- cubic lutetium dihydride (111) surface, 8.7 Å film: GGA-PBE film thickness measured between the outermost atomic centers 7.503 Å, shortest interatomic distance 2.083 Å
- Hf3C2N [I4/mmm]: GGA-PBEsol lattice parameter along the a axis 3.229 Å, cell parameter along the c axis 13.72 Å, density ρ 13.31 g cm⁻³, mean NN distance 2.275 Å, shortest interatomic distance 2.266 Å
- Al2InGa9N12 [Cm]: GGA-PBEsol average distance d_avg from In to the 4 nearest atoms 2.124 Å, average distance d_avg from Al to the 4 nearest atoms 1.891 Å
- zirconium silicate (100) surface [I-4m2], 9.3 Å film: RPBE electron affinity 2.50 eV
- monoclinic InGaO3 (100) surface, 6.3 Å film: HSE06@PBE valence band maximum below the vacuum level 8.02 eV
- Pt2Mo-type VNi2 (001) surface, 3.7 Å film: DFT-LDA DOS near E_F (about ±0.2 eV) 2.026 states/eV per atom
- cadmium oxide, (001)-cut slab, about 12 Å thick, with Sr for the outermost Cd: HSE calculated minimum direct band gap 2.264 eV
- In4GaAlN6 [Cm]: r²SCAN conduction-band effective mass 0.11 m₀
- ordered Si0.5Ge0.5 [C2/m], neutral antisite Si on the Ge sublattice, under -1% of biaxial strain in the (11-20) plane ({110} on the underlying cubic axes), 36-atom cell, Si-rich: GGA-PBEsol (remark: doubtful) formation energy E_f 0.01 eV
- Ta2Ga3Ag3 [P-4m2]: DFT-LDA calculated E_gap 0.00 eV
- tetragonal WSi2 [I4/mmm], under -3.6% of biaxial strain in the (001) plane: GGA-PBEsol lattice parameter along the a axis 3.089 Å, cell parameter along the c axis 7.954 Å; vs lab value: unstrained WSi2 (body-centered tetragonal, I4/mmm): a = 3.22, c = 7.87 Å (X-ray diffraction)
- Ni3CuAl4 [P4/mmm], Pt replacing Ni (site 2 of 3), 1 in 12: GGA-PBEsol lattice parameter along the a axis 4.089 Å, cell parameter along the c axis 5.822 Å, average distance from the dopant site to its 8 nearest neighbors 2.585 Å, lattice volume change on a per-atom basis 1.502 %
- LaB5C (110) surface [P4mm], 14.7 Å film: PET-MAD-S 1.6 (machine-learned potential) surface energy σ 2.06 J/m2
- ZnSiSb2 (11-20) surface [P3m1], 6.5 Å film: GGA-PBE work function Φ 4.84 eV
- CoNiGeSi (001) surface [P21/m], 17.5 Å film: PET-OMat-S (machine-learned potential) surface energy σ 1.51 J/m2
- TaGe2 [P6222], (0001) surface, 6.7 Å film: GGA-PBE DOS near E_F (about ±0.2 eV) 0.946 states/eV per atom